Task: estimate the LC-ωPBE-D3(BJ)/SMD//B3LYP-D4 with no outer waters result for the aqueous conversion of [Cu(C9H6NO)(H2O)4]⁺ (octahedral, doublet, ligand bound by 1 phenolic O and 1 ring N) to [Cu(C9H6NO)(H2O)3]⁺ (square pyramidal, doublet, ligand bound by 1 phenolic O and 1 ring N) (balanced by liquid water; ligand, in any protonation state: 8-hydroxyquinolinate) (remark: not checked against measurements).
Answer: standard Gibbs free energy change at 25 °C -5.8 kJ mol⁻¹

Q: What does r2SCAN with semicore states give for a Ga atom (bonded to 4 O at 1.81 to 1.87 Å) in amorphous In-Ga-Zn oxide (In:Ga:Zn = 1:2:1) (defect-free, quenched sample 5) (remark: such values missed their lab check; a learned potential made the glass)?
A: The NQCC C_Q for Ga-71 is 18.9 MHz.

Q: What does HISS give for N on O's site next to Ta on Hf's site in monoclinic HfO2 [P21/c] (on the O site with 3 Hf neighbours at a mean 2.08 Å, net spin 0 μB at charge +2 and 1 μB at charge +1) (remark: one charge is never the lowest (negative U); this method missed its lab check)?
A: The (2+/+) defect level above the top of the valence band is 1.91 eV and the (2+/+) defect level below the bottom of the conduction band is 4.67 eV.

Task: estimate the r2SCAN result for an O atom (bonded to 2 Ga and 1 Zn; 3.52 Å from the defect) at interstitial H (charge -1; as H on metal; nearest metals Ga at 1.6 Å, Zn at 2.2 Å, Ga at 2.5 Å, Zn at 2.9 Å and Zn at 3.0 Å) in amorphous gallium-zinc oxide (1:1 Ga:Zn) (remark: such values missed their lab check; a learned potential made the glass; usually not the lowest form at this charge; the sign means little, as η is near 1).
Answer: electric quadrupole coupling constant C_Q of the O-17 nucleus 5.13 MHz and quadrupolar asymmetry parameter η<sub>Q</sub> 0.97

Q: What does one-shot HSE06 on r2SCAN+rVV10 orbitals and geometries give for a free-standing (101) slab of polar orthorhombic (Pca21) Hf<sub>0.5</sub>Zr<sub>0.5</sub>O<sub>2</sub> with 8 cation layers (polar axis c, Hf and Zr in alternate planes, with 1 × (O replaced by N on the positive face and H⁺ added on the negative face) per 37 Å² cell) (remark: not checked against measurements; sensitive to the arrangement of H; the k-mesh can miss a band edge)?
A: The χ (P⁺ surface) is 2.08 eV.

Task: estimate the r2SCAN result for Th in fcc Ir: grain-boundary diffusion, Σ9 (221)[1-10] symmetric tilt (remark: this method missed its lab check).
Answer: [1-10] diffusion activation energy, migration plus any defect formation 3.29 eV, [11-4] diffusion activation energy, migration plus any defect formation 4.53 eV, activation energy in the easiest direction minus the bulk value 0.29 eV and minimum Q<sub>gb</sub> plus segregation energy, relative to lattice diffusion -3.18 eV

Task: estimate the HSE06 result for a Pb-for-Mg substitution (Pb<sub>Mg</sub>) in ordered Mg<sub>0.125</sub>Zn<sub>0.875</sub>Se [#216] (an ordered alloy) (remark: a further charge may be stable).
Answer: highest stable charge state 2 e and lowest charge state that is stable 0.00 e

Task: estimate the rev-vdW-DF2 result for Al(C<sub>2</sub>H<sub>5</sub>)<sub>3</sub>* on Al/Co-terminated CoAl(110) precovered with 2.2 PF<sub>3</sub>/nm² (0.91 nm² cell) (remark: an adsorbed state may be short-lived; it may split as it lands).
Answer: net Bader charge of the adsorbate 0.23 e, work function change upon adsorption, ΔΦ -0.45 eV and ω<sub>max</sub> of the adsorbate (harmonic) 3051 cm^-1

Task: estimate the HSE06 on r2SCAN geometries result for an O atom (bonded to 2 Ga and 2 Zn; 2.54 Å from the defect) at an O vacancy (charge 0; the missing O was bonded to 2 Ga and 1 Zn; nearest metals Ga at 1.7 Å, Zn at 1.7 Å, Ga at 2.4 Å, Ga at 3.2 Å and Ga at 3.5 Å) in amorphous gallium-zinc oxide (2:1 Ga:Zn) (remark: such values missed their lab check; a learned potential made the glass).
Answer: electric quadrupole coupling constant C_Q of the O-17 nucleus 3.07 MHz

Q: What does HSE06 + transition-state theory with r2SCAN prefactors give for an O vacancy in amorphous In-Ga-Zn oxide (In:Ga:Zn = 3:1:1) (mean over samples) (remark: a learned potential made the glass; not checked against measurements)?
A: The log10 of the defect diffusion coefficient in cm²/s at 100 °C, with the Fermi level at the CBM and trapping at charge 0 is -19.7.

Q: What does LAK on r2SCAN geometries give for a Zn atom (bonded to 4 O; 3.92 Å from the defect) at an O vacancy holding one H (charge +1; as H on metal; the missing O was bonded to 3 In; nearest metals In at 1.9 Å, In at 2.3 Å, In at 2.6 Å, Zn at 3.3 Å and Zn at 3.3 Å) in amorphous indium-zinc oxide (1:1 In:Zn) (remark: such values missed their lab check; a learned potential made the glass; includes a lasting rearrangement of the glass)?
A: The nuclear quadrupole coupling constant C_Q of ⁶⁷Zn is 35.8 MHz.

Q: What does ωB97X-D3(BJ) give for the gas-phase protolysis NbCl5 + CH3SH → Nb(CH3S)Cl4 + HCl?
A: The entropy change from separated reactants to the transition state on the singlet potential energy surface at 298 K and 1 bar is -166.4 J/(mol K) and the ZPE contribution to ΔH‡ relative to the separated reactants on the singlet surface is -3.7 kJ mol⁻¹.

Q: What does r2SCAN+rVV10 give for the ligand transfer F* + AlCl(CH3)2 → CH3* + AlFCl(CH3), which hands CH3 to a top Al atom (originally bonded to 5 F) on α-AlF3(11-20) (1.39 nm² cell) (remark: this method missed its lab check on barriers; a higher saddle may lie on the way; a lower path may exist)?
A: The energy barrier from the adsorbed state is 0.44 eV, the E<sub>TS</sub> relative to the separated reactants is -1.96 eV and the backward barrier from the adsorbed product state is 0.65 eV.

Q: What does PBEsol give for Ni_6 cluster on monolayer MoTe<sub>2</sub> (lowest form found, unreacted with the surface) (remark: the same calculation in r2SCAN+rVV10 missed its lab check; an atom lies within the surface; rests on an intact structure that is metastable against reacting with the surface)?
A: The E<sub>f</sub>/atom, referenced to the bulk metal is 1.44 eV, the binding energy per atom relative to free atoms (positive = bound) is 4.01 eV and the E<sub>frag</sub> (4 + 2 atoms, fragments adsorbed) is -1.97 eV.

Q: What does DD-PBE0 on HSE06 geometries give for Zn on La's site in hexagonal La2O3 [P-3m1] (charge +1, spin 1, about Cs symmetry, nucleus: La with 7 O at 2.34 to 2.80 Å, 2.76 Å from the atom with the most spin, mean of 2 alike) (remark: a lower, rearranged state exists)?
A: The ∫(ρ↑ − ρ↓) dV over the atom's Voronoi cell is -0.004 electrons.

Q: What does r2SCAN give for silicon diffusion along the (11-23)[1-100] symmetric tilt grain boundary in hexagonal close-packed ruthenium (remark: this method missed its lab check)?
A: The segregation energy, E<sub>seg</sub>, with respect to the most stable bulk site in Ru (negative for attraction) is -1.02 eV.

Task: estimate the r2SCAN+rVV10 result for the reaction Zn-O + HCl → Zn-Cl + H-O of one molecule with one Zn-O bond in non-crystalline ZnSnO<sub>3</sub> (at one 2.1 Å bond picked as typical, with the attacked Zn bonded to 6 O, and the leaving O to 3 Zn and 1 Sn at angles of 89°, 107° and 148° to the bond) (remark: a learned potential made the glass; other bonds change too; the molecule falls apart with no barrier; the energy may include a settling of the glass).
Answer: ΔE<sub>ZPE</sub> for the reaction (starting from the free gas and the empty glass) 0.18 eV

Task: estimate the RPBE on r2SCAN geometries result for vacancy-assisted Mo migration in Al<sub>2</sub>Au [#225] (on Al's site, paired with a vacancy of Al) (remark: not checked against measurements; may not be converged with the cell's size; a moment differs between the k-meshes).
Answer: solute–vacancy binding energy (positive = attractive) 1.38 eV

Task: estimate the RPBE//rev-vdW-DF2 result for Al(C<sub>2</sub>H<sub>5</sub>)<sub>3</sub>Br adsorbate on D0₂₃-type ZrAl<sub>3</sub>(110), Al termination (remark: the same calculation in rev-vdW-DF2 missed its lab check).
Answer: formation energy referenced to solid Al and gas-phase HBr, CH<sub>4</sub> and H<sub>2</sub> 3.46 eV

Task: estimate the CCSD(T)//ωB97X-D3(BJ) result for the gas-phase ligand exchange Ti(CH3)Cl3 + AlCl3 → TiCl4 + Al(CH3)Cl2 (remark: not checked against measurements; its basis overbinds saddles with such heavy atoms, so the barrier is probably too low).
Answer: Δ‡H at 298 K (singlet PES, referenced to separated reactants) 2.2 kJ mol⁻¹

Q: What does r2SCAN give for an O atom (bonded to 4 Zn; 3.61 Å from the defect) at an O vacancy holding one H (charge +1; as H on metal; the missing O was bonded to 1 In, 1 Ga and 2 Zn; nearest metals Ga at 1.8 Å, Zn at 2.2 Å, In at 2.5 Å, Zn at 2.9 Å and Ga at 3.2 Å) in amorphous oxide with a metal composition of In:Ga:Zn = 1:1:2 (remark: such values missed their lab check; a learned potential made the glass)?
A: The electric quadrupole coupling constant C_Q of the O-17 nucleus is 3.12 MHz and the quadrupolar asymmetry parameter η<sub>Q</sub> is 0.81.

Q: What does rev-vdW-DF2 give for Ru_Nb in NbSi<sub>2</sub>(10-12) (Si-terminated, site depth 0.7 Å)?
A: The distance between Ru and the closest Nb atom is 3.02 Å.

Task: estimate the r2SCAN molecular dynamics result for the recoil ejection of Si(CH3) from the surface of amorphous SiO<sub>2</sub> with 4.1 nm⁻² Si-CH<sub>3</sub> (kick along the outward normal to the group Si(CH3) as a whole, which has 3 Si-O bonds to the surface and whose Si lies 2.25 Å below the highest atom, 1.45 nm² cell at 0 K, one trajectory after a recoil of 30.63 eV, the departing fragment being the kicked atoms with any ligands that hung on them, less any that have broken away) (remark: a learned potential made the glass).
Answer: fragment rise at 4.61 fs 0.53 Å, fragment rise at 9.22 fs 1.04 Å, fragment rise at 13.86 fs 1.50 Å, fragment rise at 19.49 fs 2.02 Å, fragment rise at 25.76 fs 2.52 Å and fragment rise at 33.51 fs 3.04 Å

Q: What does PBEsol ΔSCF on HSE06 geometries give for an O atom (bonded to 1 H at 0.98 Å and 2 Hf at 2.11 to 2.18 Å; bonded to the added H; 5.2 Å into the amorphous HfO2 from the interface) at interstitial H (charge +1; 5.7 Å into the amorphous HfO2 from the interface) in a stack of amorphous HfO2 on amorphous InGa3Zn2O8 (remark: atoms' shifts narrowly missed their lab check; one small model of the interface; includes a wider rearrangement of the stack)?
A: The core-level shift (CLS) of O 1s from its mean binding energy inside the pristine (defect-free) amorphous HfO<sub>2</sub> is 1.40 eV, the initial-state component of the O 1s binding-energy shift, referenced to the average peak position inside the pristine a-HfO<sub>2</sub> is 0.73 eV and the screening contribution to the O 1s binding-energy shift with respect to the average inside the a-HfO<sub>2</sub> without the defect is 0.67 eV.